Simulation summary

| Compound | Symmetry | Case | Functional | Remark | Result |
|---|---|---|---|---|---|
| tetragonal Ag1 Ca1 La1 Y1 | P4mm | (110) surface, 5.1 Å thin film | GGA-PBEsol | - | specific surface energy 0.8 J/m2 |
| Rh5NiIn6 | P2/m | (001) surface, 6.8 Å film | vdW-DF3-opt1 | - | calculated energy band gap 0.0 eV |
| monoclinic Li2 Nb1 O3 | C2/m | niobium-site indium, 1/6 substitution | HSE | - | lattice parameter a 5.249 angstrom; cell parameter along the b axis 8.917 angstrom; c 5.259 angstrom; average bond length at the dopant site (6 nearest neighbors) 2.153 angstrom; relative change in mean atomic volume 2.011 % |
| orthorhombic potassium cuprate(III) | Cmcm | (100) surface, 11.2 Å thin film | GAM | doubtful: the gap is so narrow that the bands may be crossed or inverted | calculated energy band gap 0.1 eV |
| rhombohedral Al3 Fe1 Zr2 | R-3m | neutral iron monovacancy, 24 atoms per supercell, pure elements as reference | GGA-PBEsol | - | defect formation enthalpy ΔH_f 1.8 eV |
| orthorhombic Cu1 Ge1 N1 O1 | Pmc2_1 | (010) surface, 6.7 Å thin film | HSE | - | ionization potential 6.2 eV |
| tetragonal S1 Te1 Zn2 | P-4m2 | - | PET-OMat-S+D3(BJ) (machine-learned potential) | - | ΔE_mix vs. F-43m ZnS and F-43m ZnTe 58.92 meV per atom |
| orthorhombic Al1 F5 V1 | Immm | (001) surface, 3.8 Å thin film | HSE | - | specific surface energy 1.1 J/m2 |